Calculated properties

BaMg2O3 [Immm] by GW (G₀W₀@r2SCAN) -> calculated band gap 5.11 eV
Cd4HgS2Se3 [R3m] by PET-OMAD-S (machine-learned potential) -> lowest Γ-point phonon frequency excluding acoustic modes (imaginary reported as negative) 19.63 cm⁻¹
In3AlZn2Y6 [I4mm] by HISS -> DOS near EF (about ±0.4 eV) 0.409 states/eV per atom
anticotunnite Li2O, uniaxial strain ∥ [100]: -0.8% by LC-ωPBE -> calculated lowest direct bandgap 13.24 eV
PbSnSeTe [Pmm2] by HISS -> volume per atom 31.1 Å^3/atom
Ge3Se4O2 [P1], -1.2% (010) biaxial strain by DD-r2SCANH -> calculated lowest direct bandgap 2.789 eV
GaIn2P3 [I-4m2], under 8 GPa by mTASK -> calculated band gap 2.39 eV
Si3GeS4Se4 [P1] by SCAN (remark: doubtful: it includes the strain energy of another functional's geometry) -> formation energy per atom -0.55 eV atom⁻¹
Ga2Ag2S3Te [C2] by revPBE0 -> Debye temperature from elastic wave velocities 231.9 K
Ru3PtNi2 [P3m1] by DFT-PBEsol -> volume per atom 12.9 Å^3/atom
PtAl3 [Cmcm] by DFT-r2SCAN -> DOS near EF (about ±0.2 eV) 0.254 states/eV per atom
KAgPbF6 [P312] by DD-r2SCANH+SOC -> calculated lowest direct bandgap 6.009 eV